Calculated properties

| formula | system | functional | remark | result |
|---|---|---|---|---|
| a-Si$_3$N$_4$ with 4.3 NH$_2$/nm² and 4.3 NH/nm² | reaction N-H* + Ru(dmpd)2 → N-Ru(dmpd)* + Hdmpd (Ru(dmpd)2 = bis(2,4-dimethylpentadienyl)ruthenium) at a full inhibitor layer of acetic acid (bound by AcOH + NH2* → C2H3O2* + NH3; 4.3 per nm²), less one molecule per cell,, 1.16 nm² supercell | optB88-vdW//r2SCAN+rVV10 | not checked against measurements; a spectator ligand has slipped on or left its metal; its edge-sharing tetrahedra may be unusually reactive; one patch of a glass that a learned potential made; the slab has a lower form | energy of the transition state with respect to the separated reactants 1.90 eV; activation energy E$_a$ referenced to the adsorbed state 2.99 eV; ΔE$_{TS}$, inhibited minus uninhibited surface, each at its best site 1.85 eV; reaction energy from the separated reactants to the adsorbed products 0.85 eV |
| W (110), bare | reaction HfCp(NMe2)3 → C11H22HfN3* + H* (by C-H scission; HfCp(NMe2)3 = (cyclopentadienyl)tris(dimethylamido)hafnium) at a full inhibitor layer of aniline (bound by aniline → C6H6N* + ½ H2; 2.0 per nm²), less one molecule per cell,, 1.48 nm² supercell | r2SCAN+rVV10 | not checked against measurements; an unconfirmed saddle | energy of the transition state with respect to the separated reactants -1.53 eV; activation energy E$_a$ referenced to the adsorbed state 0.71 eV; ΔE$_{TS}$, inhibited minus uninhibited surface, each at its best site 1.68 eV |
| amorphous SiO$_2$ film surface with an areal OH density of 4.1/nm² | reaction O-H* + Ru(cymene)(chd) → O-Ru(chd)(cymene·H)* (Ru(cymene)(chd) = (1,3-cyclohexadiene)(p-cymene)ruthenium) at a full inhibitor layer of (dimethylamino)trimethylsilane (bound by SiMe3(NMe2) + H* → SiC3H9* + C2H7N; 2.8 per nm²), 1.45 nm² supercell | ωB97M-V//r2SCAN+rVV10 | not checked against measurements; from a constrained structure, not a true saddle; includes a rearrangement of the surface; one patch of a glass that a learned potential made; the slab has a lower form | energy of the transition state with respect to the separated reactants 4.11 eV; activation energy E$_a$ referenced to the adsorbed state 4.98 eV; ΔE$_{TS}$, inhibited minus uninhibited surface, each at its best site 3.58 eV |
| Mo (110), bare | reaction MoOF4 → MoOF3* + F* at a full inhibitor layer of aniline (bound by aniline → C6H6N* + ½ H2; 2.6 per nm²), less one molecule per cell,, 1.54 nm² supercell | optB88-vdW//r2SCAN+rVV10 | not checked against measurements; from a constrained structure, not a true saddle | energy of the transition state with respect to the separated reactants -4.57 eV |
| Ru (0001), bare | reaction Ru(EtCp)2 → C14H17Ru* + H* (by C-H scission; Ru(EtCp)2 = bis(ethylcyclopentadienyl)ruthenium) at a full inhibitor layer of benzotriazole (bound by benzotriazole → C6H5N3*; 1.9 per nm²), 1.57 nm² supercell | rev-vdW-DF2//r2SCAN+rVV10 | not checked against measurements | energy of the transition state with respect to the separated reactants -0.32 eV; activation energy E$_a$ referenced to the adsorbed state 0.63 eV; ΔE$_{TS}$, inhibited minus uninhibited surface, each at its best site 1.52 eV; reaction energy from the separated reactants to the adsorbed products -0.78 eV |
| amorphous Al$_2$O$_3$ film surface with an areal OH density of 7.2/nm² | reaction [CH3S]* + MoCl5 → Cl* + [CH3S]MoCl4 at a full inhibitor layer of methanethiol (bound by MeSH + OH* → CH3S* + H2O; 4.5 per nm²), less one molecule per cell,, 1.11 nm² supercell | HSE06-D3(BJ)//r2SCAN+rVV10 | not checked against measurements; an unconfirmed saddle; one patch of a glass that a learned potential made; the slab has a lower form | energy of the transition state with respect to the separated reactants -1.53 eV; activation energy E$_a$ referenced to the adsorbed state 0.42 eV |
| OH-covered a-InGaZnO$_4$ with 6.9 OH nm⁻² | reaction O-H* + Hf(NMe2)4 → O-Hf(NMe2)3* + HNMe2 (first ligand exchange), 1.16 nm² surface cell | HSE06-D3(BJ)//r2SCAN+rVV10 | r2SCAN+rVV10 missed its lab check on barriers; a barrierless path may exist; a higher saddle may lie on the way; a lower path may exist; one patch of a glass that a learned potential made | E$_{TS}$ − E(separated reactants) -1.43 eV; barrier for the back reaction of the adsorbed products 1.10 eV; energetic span of the reaction path, desorption included (largest rise from any state to a later one) 0.86 eV |
| Si(111) terminated with one H per outermost Si atom | etch step (*Si)GeCl3 + Cl(g) → *Si• + GeCl4(g) (Cl• breaking the last Ge-Si back bond, from the Ge side), 1.15 nm² surface cell | RPBE//r2SCAN+rVV10 | r2SCAN+rVV10 missed its lab check on barriers; semilocal DFT tends to lower or remove radicals' barriers; the saddle covers only a later part of the step; without the halogen atom's spin-orbit coupling | E$_{TS}$ − E$_{separated}$ reactants -0.29 eV |
| amorphous HfO$_2$ film surface with an areal OH density of 6.7/nm² | reaction HfCl4 → HfCl3* + Cl* at a full inhibitor layer of (dimethylamino)trimethylsilane (bound by SiMe3(NMe2) + H* → SiC3H9* + C2H7N; 2.5 per nm²), less one molecule per cell,, 1.19 nm² supercell | optB88-vdW//r2SCAN+rVV10 | not checked against measurements; an unconfirmed saddle; one patch of a glass that a learned potential made | energy of the transition state with respect to the separated reactants -1.47 eV; activation energy E$_a$ referenced to the adsorbed state 0.90 eV; ΔE$_{TS}$, inhibited minus uninhibited surface, each at its best site 0.53 eV |
| porous OSG (SiCOH) with CH3/Si = 2/3 (Si$_{27}$C$_{18}$O$_{45}$H$_{54}$ cell) | reaction Si-CH3 + H2 → Si-H + CH4 of one molecule with one Si-CH3 bond, single typical site: bond length 1.83 Å, Si under attack with 3 O and 1 C neighbors, departing C with 3 H and 1 Si neighbors and angles to the bond of 110°, 110° and 112° | r2SCAN on r2SCAN+rVV10 geometries | barely checked against measurements; the glass is a bond-switching model; other bonds change too; probably about 0.2 eV too low, to judge by coupled cluster on molecules | reaction barrier measured from the free molecule and the empty glass 3.02 eV; transition-state energy above the molecule's lowest state beside the bond 3.04 eV |